Compound, Symmetry, Case, Functional, Remark, Result
Y2InCu3O6, #12, at 12 GPa, r2SCAN, -, unit-cell parameter a 5.784 Å; b lattice parameter 10.01 Å; lattice parameter c 5.982 Å; crystallographic density D_x 5.875 g/cc; average nearest-neighbor distance 1.884 Å; shortest center-to-vertex distance in the O coordination polyhedron 1.780 Å
MgCd2S3, #156, -, CAM-B3LYP, -, lowest optical-branch frequency at the BZ center (negative for an imaginary mode) 31.42 cm-1
SrYAl4, #216, +1% biaxial strain in the (110) plane, PET-OMAD-S (machine-learned potential), without LO-TO splitting, highest phonon wavenumber at q = 0 (without LO–TO splitting) 330 cm-1
Mg3Zn2S3Se2, #8, -, BLYP, -, Zn5S3Se2–Mg5S3Se2 mixing energy (Cm endmembers as reference) 13.65 meV atom⁻¹
Co3In2Ge2, #71, -, r2SCAN, -, cell volume per atom 14.9 Å³ per atom
In4Se3S, #160, at 1 GPa, r²SCAN+D3(BJ), -, (V − V_0)/V_0 -3.350 %
Ca4CuAu3Ga2, #8, -, PET-OMat-S (machine-learned potential), -, Hill shear modulus 20.40 GPa; isotropic Young's modulus in the Voigt–Reuss–Hill (VRH) scheme 54.29 GPa; maximum zone-centre phonon frequency ω_max of the modelled cell 197.3 cm-1; Ca2Cu2Ga–Ca2Au2Ga mixing energy (Immm endmembers as reference) 2.249 meV atom⁻¹; polycrystalline Poisson's ratio ν (Hill average) 0.331; polycrystalline longitudinal sound velocity 3.432 km s⁻¹
TiNi2P2, #164, -, r2SCAN, -, E_f -0.87 eV atom⁻¹